First-principles data

HfSm₂N₃ in C2/m, no. 12
functional: RPBE
adsorption energy of N by RPBE: 0.33 eV

Fe₃MnTh₄Si₄(001) surface in P4̄2m, no. 111
functional: RPBE
adsorption energy of N by RPBE: -0.79 eV

Mo2P in P21/m, (011) surface
functional: RPBE
adsorption energy of N by RPBE: -0.71 eV

Li7MgBi in P3m1, (0001) surface
functional: RPBE
adsorption energy of N by RPBE: -0.48 eV

Ta2Co3Ga in P63/mmc, (11-22) surface
functional: RPBE
adsorption energy of N by RPBE: -1.88 eV

AlRhCa(101) surface in Pnma, no. 62
functional: RPBE
adsorption energy of N by RPBE: -0.19 eV

SnRu₂Tm₂(111̄) surface in C2/c, no. 15
functional: RPBE
adsorption energy of N by RPBE: -0.96 eV

TiRh3Ir8 in P-3m1, (0001) surface
functional: RPBE
adsorption energy of N by RPBE: 0.02 eV
adsorption energy of O by RPBE: 0.86 eV
adsorption energy of N less that of O by RPBE: -0.84 eV

Zn₂Ni₄Y(112) surface in I4/mmm, no. 139
functional: RPBE
adsorption energy of N by RPBE: -0.10 eV

ScIr3B in Pm-3m, (111) surface
functional: RPBE
adsorption energy of N by RPBE: -0.80 eV

LuCoGa in Pnma, (101) surface
functional: RPBE
adsorption energy of N by RPBE: -0.92 eV

MnZnO₂(100) surface in Pna2₁, no. 33
functional: RPBE
adsorption energy of N by RPBE: 1.11 eV

InNi₄Y(100) surface in F4̄3m, no. 216
functional: RPBE
adsorption energy of N by RPBE: -0.12 eV

Ni₃La₂(010) surface in Cmcm, no. 63
functional: RPBE
adsorption energy of N by RPBE: -0.91 eV

TcTa₂B₂(112) surface in Pmmn, no. 59
functional: RPBE
adsorption energy of N by RPBE: -1.56 eV

Ni₄LuSi(110) surface in Cmmm, no. 65
functional: RPBE
adsorption energy of N by RPBE: -0.83 eV

Ir₁₁La₄(0001) surface in P3̄m1, no. 164, slab: large
functional: RPBE
adsorption energy of N by RPBE: -0.71 eV
adsorption energy of O by RPBE: -1.17 eV
adsorption energy of N less that of O by RPBE: 0.46 eV

Ni7Pt in Fm-3m, (111) surface
functional: RPBE
adsorption energy of N by RPBE: -0.08 eV

Hg₃Ba₅O(001) surface in P4/mmm, no. 123
functional: RPBE
adsorption energy of N by RPBE: 0.37 eV

NaY14Ga3S12 in Cm, (301) surface
functional: RPBE
adsorption energy of N by RPBE: -0.45 eV

NiCo₄MnYb₃(101) surface in Imma, no. 74
functional: RPBE
adsorption energy of N by RPBE: -1.20 eV

CrB-type NiB(111) surface
functional: RPBE
adsorption energy of N by RPBE: -0.28 eV

IrOsMo₂N(100) surface in Pmma, no. 51, slab: large
functional: RPBE
adsorption energy of N by RPBE: -0.54 eV
adsorption energy of O by RPBE: 0.24 eV
adsorption energy of N less that of O by RPBE: -0.78 eV

NiMoP(112̄1) surface in P6̄2m, no. 189
functional: RPBE
adsorption energy of N by RPBE: -1.10 eV
adsorption energy of O by RPBE: -1.03 eV
adsorption energy of N less that of O by RPBE: -0.07 eV